DFT results

compound	symmetry	method	mass density [g/cm^3]	ΔE vs. competing phases [meV atom⁻¹]	cohesive energy per atom [eV per atom]
Ca2Sb2O7	P21	DFT (r2SCAN)	5.12	107	4.90